Relaxed structures from a DFT study of Hf on Al's site next to a vacancy of Al in LaAlO3 (R-3c)

They can include metastable forms and reference structures, such as a clean host or a free molecule. Learned potentials proposed many of the starting structures, and made any amorphous part.

A periodic cell (Al30HfLa32O96, charge -2), relaxed in HSE06:
159
Lattice="0 0 -13.0697 0 -12.3752 4.3566 -10.7172 6.1876 4.3566" pbc="T T T"
La -2.671 1.534 -11.974
O -1.221 -7.164 -9.801
O -0.235 -4.674 -9.785
O -3.916 -2.464 -9.773
O -1.241 -2.146 -9.8
O -2.916 0.016 -9.836
Al -2.716 1.558 -8.734
La -2.761 -1.61 -7.659
O -4.176 0.96 -7.652
O -7.825 3.103 -7.676
O -9.476 5.245 -7.654
O -1.468 -8.661 -7.605
La -5.374 -6.169 -7.612
O -2.483 -6.167 -7.649
O -4.102 -3.998 -7.609
O -1.434 -3.68 -7.596
O -5.196 -1.545 -7.621
O -6.827 0.607 -7.59
O -1.591 0.57 -7.644
Al -0.036 -9.256 -6.577
Al -8.035 4.585 -6.569
Al -2.689 -4.646 -6.529
Al -5.368 -0.001 -6.536
Hf -0.009 -0.013 -6.522
O -3.925 -9.868 -5.457
O -0.203 -7.708 -5.452
O -3.933 -5.618 -5.482
O -8.206 -3.078 -5.47
O -9.261 -0.592 -5.477
O -3.904 -0.618 -5.478
O -9.291 3.587 -5.53
O -1.266 -10.22 -5.446
La -8.036 -7.71 -5.442
O -5.563 -7.75 -5.435
La -2.687 -7.732 -5.438
O -6.602 -5.26 -5.446
O -1.258 -5.265 -5.448
La -10.691 -3.105 -5.446
La -5.396 -3.114 -5.431
O -2.921 -3.146 -5.397
O -1.277 -1.103 -5.371
O -6.591 -0.934 -5.433
La -8.02 1.527 -5.443
O -5.513 1.527 -5.427
La -2.769 1.586 -5.425
Al -5.36 -6.188 -4.357
Al -0.001 -6.182 -4.36
Al -8.043 -1.548 -4.361
Al -10.707 3.058 -4.39
Al -5.357 3.086 -4.354
Al -2.711 -1.582 -4.327
O -10.433 4.565 -3.354
La -5.356 -9.255 -3.274
O -2.486 -9.285 -3.26
O -4.095 -7.124 -3.288
O -6.769 -6.803 -3.266
O -1.425 -6.796 -3.262
O -10.573 -4.643 -3.3
O -5.133 -4.621 -3.321
O -6.809 -2.472 -3.271
O -9.524 -2.129 -3.348
O -4.147 -2.112 -3.268
La -10.712 -0.006 -3.278
O -7.852 0.001 -3.277
O -2.479 0.017 -3.29
O -9.482 2.112 -3.276
O -4.109 2.154 -3.266
O -6.791 2.477 -3.273
La -2.686 -4.665 -3.248
O -1.494 -2.51 -3.193
La -5.392 0.003 -3.247
La -8.026 -4.639 -3.059
Al -2.68 -7.73 -2.175
Al -5.327 -3.074 -2.204
Al -0.009 -3.095 -2.174
Al -8.037 1.539 -2.181
O -6.484 -3.981 -1.162
O -9.373 -3.643 -1.224
O -3.93 -8.678 -1.091
O -6.591 -8.402 -1.105
O -1.271 -8.31 -1.05
O -8.22 -6.355 -1.135
O -2.884 -6.178 -1.097
La -0.008 -6.197 -1.081
La -10.571 -6.106 -1.128
O -1.206 -4.053 -1.055
O -3.862 -3.68 -1.12
O -5.546 -1.529 -1.081
La -2.683 -1.542 -1.068
O -0.182 -1.548 -1.092
O -9.293 0.623 -1.087
O -3.922 0.602 -1.1
O -6.592 0.946 -1.094
La -10.684 2.985 -1.071
O -8.218 3.085 -1.078
La -5.353 3.079 -1.079
O -0.29 -10.779 -0.973
La -5.473 -6.108 -1.033
La -8.037 -1.699 -1.035
Al -0.01 -9.248 0.025
Al -2.674 -4.643 -0.002
Al -5.355 0.005 0.005
Al 0 -0.001 -0.001
La -7.921 -7.639 0.994
La -5.47 -3.152 0.997
La -10.605 -3.053 0.982
O -1.445 -9.841 1.146
O -5.163 -7.767 1.098
La -2.682 -7.722 1.082
O -1.441 -5.592 1.099
O -4.091 -5.251 1.081
O -9.534 -5.134 1.07
O -2.478 -3.1 1.099
La -0.011 -3.088 1.092
O -7.837 -2.919 1.132
O -4.117 -0.952 1.077
O -9.474 -0.864 1.104
O -1.437 -0.618 1.075
O -6.768 -0.524 1.138
La -8.045 1.544 1.08
O -10.556 1.57 1.066
O -5.133 1.57 1.071
O -6.817 3.671 1.128
O -9.509 4.041 1.062
O -6.688 -5.631 1.207
Al -2.681 -10.824 2.184
Al -5.308 -6.212 2.214
Al 0 -6.188 2.179
Al -8.032 -1.488 2.203
Al -2.68 -1.543 2.177
Al -5.361 3.094 2.179
La -7.941 -4.557 3.051
O -3.87 -6.8 3.239
La -2.697 -4.627 3.25
O -9.262 2.486 3.232
O -1.25 -11.462 3.25
O -2.884 -9.302 3.304
O -9.135 -6.774 3.296
O -5.483 -4.638 3.296
O -9.31 -2.472 3.265
O -6.609 -2.159 3.302
O -8.235 -0.002 3.302
La -5.36 -0.01 3.251
O -6.583 2.118 3.267
O -6.508 -7.164 3.36
Al -7.995 -7.74 4.382
Al -2.678 -7.733 4.356
Al -5.362 -3.095 4.359
Al -8.038 1.549 4.354
O -4.136 -8.306 5.446
O -6.78 -3.725 5.444
O -10.511 -1.524 5.442
O -9.494 0.975 5.443
La -10.702 -6.171 5.537
O -7.84 -6.222 5.506
O -9.482 -4.017 5.466
La -8.032 -1.571 5.451
Al -8.035 -4.644 6.536
O -9.308 -5.57 7.611

A periodic cell (Al30HfLa32O96, charge -2), relaxed in DD-r2SCAN (22.6% exact exchange):
159
Lattice="0 0 -13.0462 0 -12.3347 4.3487 -10.6821 6.1673 4.3487" pbc="T T T"
La -2.665 1.53 -11.953
Al -0.001 -6.167 -10.87
O -1.235 -7.108 -9.783
O -0.2 -4.656 -9.77
O -3.919 -2.436 -9.759
O -1.254 -2.169 -9.783
O -2.879 0.012 -9.812
Al -2.669 -7.707 -8.697
Al -5.343 -3.083 -8.694
Al -2.707 1.555 -8.72
O -7.832 3.091 -7.658
O -1.444 -8.605 -7.596
La -5.352 -6.152 -7.598
O -2.506 -6.148 -7.631
O -4.077 -3.961 -7.593
O -6.746 -3.729 -7.61
O -1.418 -3.695 -7.586
La -8.008 -1.559 -7.603
La -2.748 -1.598 -7.647
O -5.201 -1.538 -7.608
O -6.784 0.633 -7.581
O -1.563 0.603 -7.639
O -4.142 0.932 -7.632
O -9.433 5.253 -7.638
Al -0.037 -9.225 -6.564
Al -8.008 4.572 -6.558
Al -8.009 -4.627 -6.521
Al -2.68 -4.63 -6.517
Al -5.349 0.001 -6.523
Hf -0.009 -0.012 -6.511
O -3.931 -5.571 -5.465
O -8.155 -3.071 -5.453
O -9.248 -0.617 -5.462
O -3.912 -0.64 -5.462
O -9.272 3.61 -5.511
O -1.282 -10.158 -5.443
O -3.93 -9.863 -5.447
La -8.008 -7.688 -5.432
O -5.511 -7.721 -5.428
La -2.677 -7.707 -5.426
O -0.175 -7.683 -5.44
O -6.593 -5.264 -5.436
O -1.265 -5.268 -5.438
La -10.661 -3.091 -5.435
La -5.375 -3.1 -5.423
O -2.877 -3.131 -5.39
O -1.294 -1.062 -5.359
O -6.588 -0.906 -5.429
La -7.998 1.527 -5.43
O -5.471 1.524 -5.417
La -2.755 1.584 -5.415
Al -8.015 -1.541 -4.352
Al -10.672 3.048 -4.381
Al -5.341 -6.167 -4.349
Al -0.001 -6.162 -4.35
Al -2.703 -1.575 -4.317
Al -5.34 3.079 -4.346
O -2.51 -9.251 -3.257
La -5.339 -9.227 -3.265
O -4.072 -7.074 -3.277
O -6.736 -6.809 -3.269
O -1.41 -6.793 -3.257
O -10.567 -4.624 -3.298
O -5.148 -4.608 -3.308
O -6.766 -2.435 -3.271
O -9.471 -2.145 -3.331
O -4.114 -2.136 -3.26
La -10.675 -0.005 -3.268
O -7.852 0.002 -3.271
O -2.504 0.017 -3.28
O -9.437 2.129 -3.269
O -4.083 2.174 -3.258
O -6.756 2.45 -3.266
O -10.438 4.545 -3.343
La -2.679 -4.648 -3.242
O -1.467 -2.474 -3.194
La -5.372 0.002 -3.242
La -7.999 -4.622 -3.069
Al -2.671 -7.703 -2.171
Al -5.31 -3.063 -2.199
Al -0.008 -3.085 -2.169
Al -8.011 1.535 -2.176
O -6.485 -3.938 -1.162
O -9.362 -3.659 -1.217
O -3.928 -8.629 -1.087
O -6.581 -8.397 -1.105
O -1.277 -8.307 -1.052
O -8.161 -6.327 -1.141
O -2.843 -6.158 -1.091
La -0.009 -6.173 -1.081
La -10.531 -6.081 -1.127
O -1.222 -4.012 -1.057
O -3.871 -3.696 -1.113
O -5.495 -1.521 -1.083
La -2.679 -1.538 -1.063
O -0.154 -1.543 -1.088
O -9.276 0.644 -1.083
O -3.923 0.629 -1.094
O -6.585 0.921 -1.092
La -10.654 2.982 -1.068
O -8.166 3.074 -1.074
La -5.337 3.071 -1.08
O -0.25 -10.733 -0.981
La -5.462 -6.08 -1.033
La -8.008 -1.699 -1.035
Al -0.009 -9.214 0.026
Al -2.667 -4.626 0
Al -5.339 0.005 0.004
Al -0.001 0 0
La -7.9 -7.603 0.994
La -10.557 -3.052 0.984
La -5.462 -3.146 1.004
O -1.427 -9.838 1.137
O -5.172 -7.737 1.094
La -2.673 -7.694 1.079
O -1.419 -5.544 1.097
O -4.06 -5.257 1.087
O -9.47 -5.156 1.068
O -2.497 -3.086 1.093
La -0.011 -3.079 1.09
O -7.847 -2.915 1.139
O -4.089 -0.919 1.077
O -9.433 -0.84 1.106
O -6.736 -0.554 1.128
O -1.418 -0.637 1.076
La -8.015 1.538 1.078
O -10.547 1.563 1.068
O -5.152 1.563 1.072
O -6.777 3.688 1.123
O -9.458 4.003 1.069
O -6.65 -5.584 1.204
Al -2.673 -10.788 2.18
Al -5.291 -6.19 2.211
Al -8.007 -1.483 2.201
Al -2.672 -1.537 2.173
Al -5.344 3.084 2.175
La -7.919 -4.548 3.07
O -1.26 -11.448 3.244
O -3.878 -6.802 3.24
La -2.684 -4.612 3.246
La -5.342 -0.006 3.246
O -9.251 2.451 3.233
O -2.842 -9.268 3.294
O -6.509 -7.116 3.344
O -9.13 -6.785 3.301
O -5.442 -4.624 3.296
O -9.288 -2.432 3.271
O -6.597 -2.173 3.293
O -8.176 0.002 3.293
O -6.579 2.144 3.261
Al -8.011 1.545 4.347
Al -7.969 -7.717 4.375
O -4.104 -8.309 5.437
O -10.51 -1.52 5.438
O -9.445 0.942 5.436
La -10.668 -6.153 5.525
O -7.84 -6.194 5.488
O -9.436 -3.981 5.455
O -9.288 -5.53 7.599

A periodic cell (Al30HfLa32O96, charge -2), relaxed in r2SCAN:
159
Lattice="0 0 -13.1111 0 -12.3986 4.3704 -10.7375 6.1993 4.3704" pbc="T T T"
La -2.678 1.537 -12.013
O -2.9 0.013 -9.861
O -1.234 -7.158 -9.831
O -0.212 -4.683 -9.815
O -3.933 -2.455 -9.806
O -1.255 -2.172 -9.834
Al -2.72 1.563 -8.763
Al -2.683 -7.747 -8.74
Al -5.371 -3.099 -8.738
O -2.509 -6.177 -7.673
La -2.761 -1.606 -7.684
O -1.578 0.598 -7.671
O -4.171 0.946 -7.673
O -7.862 3.11 -7.7
O -9.486 5.274 -7.675
O -1.46 -8.658 -7.629
La -5.382 -6.182 -7.635
O -4.103 -3.988 -7.629
O -1.429 -3.703 -7.622
La -8.049 -1.569 -7.641
O -5.221 -1.545 -7.646
O -6.828 0.628 -7.614
Al -0.038 -9.272 -6.597
Al -8.051 -4.651 -6.554
Al -5.377 0 -6.555
Al -8.05 4.595 -6.59
Al -2.694 -4.653 -6.549
Hf -0.008 -0.012 -6.543
O -1.279 -10.221 -5.465
O -3.942 -9.906 -5.477
O -5.551 -7.763 -5.451
La -8.051 -7.726 -5.459
La -2.691 -7.746 -5.453
O -0.183 -7.723 -5.466
O -3.947 -5.611 -5.494
O -6.622 -5.285 -5.465
O -1.267 -5.289 -5.467
La -10.715 -3.108 -5.463
O -8.205 -3.087 -5.48
La -5.404 -3.117 -5.45
O -6.614 -0.92 -5.452
O -9.288 -0.612 -5.494
O -3.924 -0.635 -5.494
La -8.038 1.534 -5.458
O -9.316 3.615 -5.542
O -2.903 -3.149 -5.414
O -1.293 -1.079 -5.386
O -5.506 1.531 -5.442
La -2.768 1.59 -5.442
Al -5.37 -6.199 -4.37
Al -0.001 -6.194 -4.372
Al -8.057 -1.549 -4.374
Al -10.728 3.065 -4.404
Al -5.367 3.094 -4.367
Al -2.717 -1.582 -4.339
O -9.53 -2.147 -3.353
O -10.482 4.574 -3.365
La -5.366 -9.274 -3.282
O -2.514 -9.298 -3.274
O -4.098 -7.118 -3.291
O -6.776 -6.831 -3.28
O -1.422 -6.821 -3.274
La -2.692 -4.672 -3.258
O -10.614 -4.648 -3.314
O -5.164 -4.629 -3.329
O -6.81 -2.457 -3.281
O -4.144 -2.134 -3.277
La -10.73 -0.004 -3.285
O -7.886 0.003 -3.288
La -5.401 0.004 -3.258
O -2.506 0.019 -3.299
O -9.491 2.136 -3.283
O -4.109 2.178 -3.273
O -6.796 2.47 -3.283
O -1.484 -2.494 -3.205
La -8.042 -4.646 -3.079
Al -2.685 -7.743 -2.182
Al -5.337 -3.079 -2.21
Al -0.008 -3.1 -2.18
Al -8.052 1.543 -2.186
O -6.51 -3.973 -1.166
O -9.4 -3.669 -1.227
O -3.943 -8.681 -1.092
O -6.611 -8.434 -1.112
O -1.278 -8.344 -1.06
O -8.217 -6.363 -1.139
O -2.867 -6.191 -1.096
La -0.009 -6.205 -1.086
La -10.586 -6.114 -1.129
O -1.22 -4.043 -1.06
O -3.882 -3.706 -1.123
O -0.162 -1.552 -1.093
O -5.535 -1.532 -1.084
La -2.691 -1.546 -1.069
O -9.318 0.639 -1.088
O -3.938 0.621 -1.101
O -6.613 0.932 -1.099
La -10.707 2.998 -1.074
O -8.215 3.09 -1.078
La -5.364 3.086 -1.084
O -0.26 -10.794 -0.981
La -5.488 -6.114 -1.037
La -8.052 -1.707 -1.038
Al -0.009 -9.263 0.026
Al -2.681 -4.65 0
Al -5.366 0.005 0.005
Al -0.001 0 0
La -7.942 -7.645 0.999
La -5.489 -3.16 1.008
La -10.617 -3.067 0.991
O -1.44 -9.878 1.144
O -5.192 -7.777 1.099
La -2.687 -7.735 1.084
O -1.435 -5.581 1.106
O -4.091 -5.275 1.088
O -9.532 -5.165 1.073
O -2.503 -3.102 1.099
La -0.012 -3.093 1.096
O -7.874 -2.928 1.139
O -9.486 -0.851 1.112
O -4.116 -0.932 1.084
O -1.431 -0.633 1.08
O -6.775 -0.545 1.137
La -8.058 1.547 1.083
O -10.595 1.573 1.071
O -5.167 1.574 1.074
O -6.82 3.699 1.133
O -9.515 4.034 1.069
O -6.695 -5.623 1.214
Al -2.686 -10.844 2.191
Al -5.318 -6.223 2.222
Al -0.001 -6.199 2.187
Al -8.048 -1.49 2.213
Al -2.686 -1.545 2.184
Al -5.371 3.101 2.187
La -7.961 -4.571 3.078
O -9.29 2.472 3.244
O -1.261 -11.501 3.258
O -2.867 -9.319 3.314
O -9.168 -6.812 3.309
O -3.889 -6.83 3.251
O -5.478 -4.649 3.312
La -2.699 -4.635 3.262
O -9.331 -2.457 3.283
O -6.627 -2.178 3.309
O -8.229 0 3.313
La -5.368 -0.008 3.262
O -6.605 2.142 3.278
O -6.533 -7.163 3.366
Al -8.01 -7.756 4.397
Al -8.053 1.553 4.368
O -4.134 -8.339 5.463
O -7.874 -6.226 5.515
O -9.49 -4.008 5.484
O -6.786 -3.741 5.462
O -10.554 -1.526 5.461
O -9.502 0.96 5.462
La -10.723 -6.184 5.551
O -9.331 -5.566 7.637
